Sc2AlGaW2O12 in P-3; GGA-PBEsol; average electron effective mass 1.41 m₀
orthorhombic YBa in Cmmm; r²SCAN; atomic volume 43.3 Å3/atom
YbCu2Si2 in I4/mmm; GGA-PBEsol; density of states N(E) averaged over approximately E_F ± 0.2 eV 0.292 states/eV per atom
CsGaS2 in R-3m; HSE; calculated E_g 2.45 eV
tetragonal RuMoTaHf in P4mm; SevenNet-l3i5 (machine-learned potential); atomic volume 17.1 Å3/atom
cubic NiCo3Si8 in Pm-3m, under biaxial strain of +4.5% in the (110) plane; r²SCAN+rVV10; density of states N(E) averaged over approximately E_F ± 0.4 eV 0.288 states/eV per atom; total energy per atom referenced to zero strain 44.94 meV per atom; half-trace of the in-plane stress tensor (compression negative) 11.44 GPa
rhombohedral KRb4H5 in R-3m; BEEF-vdW; bulk elastic modulus 12 GPa
monoclinic GaIn3As3Sb in Pm; HISS+SOC; atomic volume 27.9 Å3/atom
orthorhombic PtPdW in Cmcm, under biaxial strain of +3.6% in the (100) plane; EAM (force field); lowest zone-center optical phonon frequency (negative if imaginary) 34.29 cm⁻¹
hexagonal nickel dioxide (NiO2) in P6_3mc, under biaxial strain of -1.5% in the (0001) plane; rVV10 (remark: doubtful: it relaxed to a cell whose proportions differ from the given one's by over 8%; without LO-TO splitting); highest-frequency Γ mode without LO–TO splitting 644 cm⁻¹
delafossite LaCuO2 in R-3m; r²SCAN; lowest zone-center optical phonon frequency (negative if imaginary) 114.8 cm⁻¹; ε_∞ (isotropic average) 4.570; long-wavelength refractive index n_∞ averaged over polarisation directions 2.138; n_e − n_o -0.138
Cd4Hg3S6Se in R3m, at 2 GPa; HSE; calculated E_g^dir 0.707 eV